DFT results

Task: estimate the GGA-PBEsol result for the (11-20) surface of Cd2SSe [P3m1] (4.2 Å film).
Answer: mean distance to the nearest neighbour 2.474 Å, distance between the film's outermost nuclei 2.710 Å and shortest distance between two atoms 2.441 Å

Task: estimate the GGA-PBEsol result for a wurtzite MgO(11-20) slab [P6<sub>3</sub>mc] (slab thickness = 5.0 Å).
Answer: electron affinity 2.63 eV
When MgO (Fm-3m) is measured, the electron affinity is 1.2 eV.

Task: estimate the SevenNet-l3i5 (machine-learned potential) result for GaAl<sub>4</sub>As<sub>5</sub> [R3m].
Answer: bulk modulus 63 GPa

Task: estimate the HSE06 hybrid DFT result for a rutile TiO<sub>2</sub>(1 0 1) slab (slab thickness = 7.5 Å).
Answer: electron affinity 4.15 eV
Measurements on TiO2 (rutile, P42/mnm) find an electron affinity of 4 eV.

Task: estimate the SCAN result for a neutral Si interstitial (Si<sub>i</sub>) in SiSn [P3m1] (24-atom supercell).
Answer: calculated gap between filled and empty levels 0.000 eV

Task: estimate the GGA-PBEsol result for the (110) surface of Na2ClF [P4/mmm] (13.3 Å film).
Answer: calculated smallest direct gap 5.160 eV

Task: estimate the GGA-PBEsol result for a L12 MnPt<sub>3</sub>(1 1 1) slab [Pm-3m] (slab thickness = 4.5 Å).
Answer: work function 5.31 eV

Q: What does GGA-PBEsol give for Cd<sub>4</sub>Mg<sub>3</sub>ZnSe<sub>3</sub>Te<sub>5</sub> [Pm]?
A: The mean electron effective mass is 0.10 electron masses.

Task: estimate the vdW-DF-C09 result for a neutral Ir vacancy (site 2 of 2) in Ir2PtNiSi4 [Pm] (32-atom cell).
Answer: density of states within about 0.4 eV of the Fermi level 0.261 states/eV per atom

Q: What does HSE06@PBE give for Bi-site As (AsBi) in a sheet of LaBiO<sub>2</sub>I<sub>2</sub> (1/4 substitution)?
A: The calculated widest gap near the Fermi level is 3.064 eV and the calculated gap between filled and empty levels is 3.064 eV.

Q: What does WC give for a neutral Zr-on-Hf antisite (ZrHf) in HfZrC<sub>2</sub> [R-3m] (28-atom supercell) (remark: doubtful)?
A: The density of states within about 0.4 eV of the Fermi level is 0.145 states/eV per atom.

Task: estimate the revPBE result for a rock salt PbSe(1 1 0) slab (slab thickness = 4.3 Å) (remark: doubtful: it includes the strain energy of another functional's geometry).
Answer: surface energy 0.16 J/m²